Computed values

amorphous SiO₂ with 4.1×10¹⁴ OH/cm², dimethylbis(methylcyclopentadienyl)hafnium adsorbed on a full inhibitor layer of (dimethylamino)trimethylsilane (bound by SiMe3(NMe2) + H* → SiC3H9* + C2H7N; 2.8 per nm²), simulation cell cross-section 1.45 nm²
functional: transition-state theory on r2SCAN+rVV10
remark: not checked against measurements; one patch of a glass that a learned potential made; the slab has a lower form; with estimated vibrations
common logarithm of k_des in s⁻¹ for the molecularly adsorbed species leaving intact at 150 °C: 12.1